{"compound": "atomic bromine on chlorine-terminated silicon (100) (2×1) with one chlorine per dimer atom", "system": "areal density of adsorbates: 0.85 nm⁻²", "method": "r2SCAN+rVV10", "remark": "not checked against measurements; a bond of the surface opens", "ΔE_ads (negative means binding) [eV]": -1.01, "energy of adsorption from half an isolated Br₂ molecule [eV]": 0.15}
{"compound": "aqueous-phase reaction of OH⁻ with Si(OH)₃-SiH₃ (Si cluster model) that breaks the Si-Si bond", "system": "1 further explicit water, etchant at 1 mol/L, associative path", "method": "ωB97M-V/C-PCM//B3LYP-D4", "remark": "this method missed its lab check; the change with temperature is unreliable; with so few waters the separated reactants lie too high, so the etchant seems too reactive", "common logarithm of the transition-state theory (TST) rate per bond per second in 1 molar etchant at 80 °C": 6.6}
{"compound": "fluorinated anatase TiO2(101), with 10.3 F per nm²", "system": "reaction Ti(acac)* + F* + Hacac(g) → Ti(acac)2* + HF(g) at a top Ti atom (originally bonded to 4 O and 2 F), 1.16 nm² cell", "method": "rev-vdW-DF2//r2SCAN+rVV10", "remark": "not checked against measurements; crowded by its periodic images", "ΔE_uptake of the ligand [eV]": 0.33}
{"compound": "SiF₄* on Si/Ti-terminated Ti₅Si₃(0001)", "method": "r2SCAN+rVV10//rev-vdW-DF2", "remark": "the same calculation in rev-vdW-DF2 missed its lab check on binding energies; run without spin, with rev-vdW-DF2's change with spin added; the program warned about an electronic state", "adsorption Gibbs free energy ΔG_ads(T, p) at T = 200 °C and p = 10 Pa, harmonic approximation [eV]": -0.41, "adsorption Gibbs free energy ΔG_ads(T, p) at T = 300 °C and p = 10 Pa, harmonic approximation [eV]": -0.16, "adsorption Gibbs free energy ΔG_ads(T, p) at T = 400 °C and p = 10 Pa, harmonic approximation [eV]": 0.08}
{"compound": "BN", "space_group": "F-43m", "system": "vacancy of B next to a vacancy of N, charge +1, spin 1/2, about Cs symmetry, nucleus: N with 4 B at 1.56 to 1.59 Å, 2.45 Å from the atom with the most spin", "method": "PBEsol on HSE06 geometries", "¹⁴N Fermi contact hyperfine constant [MHz]": 5.56, "axial part b of the ¹⁴N hyperfine interaction (A∥ = a_iso + 2b) [MHz]": 2.10, "¹⁴N nuclear quadrupole coupling constant [MHz]": 0.09, "spin-up minus spin-down electron count in the atom's Voronoi cell [electrons]": 0.034}
{"compound": "interstitial O in non-crystalline In-Zn oxide of metal ratio In:Zn = 1:3", "system": "at a site where it rests at charge 0 as a peroxide ion, with O bonded to Zn at 1.98 Å, Zn at 2.04 Å, Zn at 2.42 Å, and O bonded to Zn at 1.98 Å, Zn at 2.04 Å, Fermi level at the conduction band minimum, against ½O2", "method": "HSE", "remark": "a learned potential made the glass; not checked against measurements, and a related check on crystals missed; one site in one model", "charged-state formation energy (q = 0) [eV]": 0.66, "charged-state formation energy (q = -2) [eV]": -0.04}
{"compound": "perovskite LaAlO3", "system": "(111) film at 0% biaxial strain, space group C2/c, pseudocubic axes a ≤ b ≤ c", "method": "r2SCAN+rVV10", "remark": "not checked against measurements; its symmetry isn't settled", "a-axis lattice constant [Å]": 3.775, "lattice constant b [Å]": 3.784, "cell parameter along the c axis [Å]": 3.785, "volume per formula unit [Å³]": 54.08, "average cation–anion–cation bond angle between linked octahedra [degrees]": 171.0, "largest departure of a unit-cell angle from 90° [degrees]": 0.1}
{"compound": "interstitial H in amorphous In-Zn oxide (In:Zn = 1:5)", "system": "150-atom sample no. 2", "method": "r2SCAN + transition-state theory", "remark": "a learned potential made the glass; not checked against measurements", "D_H/D_D at 100 °C": 1.6, "D_H/D_D at 200 °C": 1.5, "D_H/D_D at 300 °C": 1.5, "D_H/D_D at 400 °C": 1.4}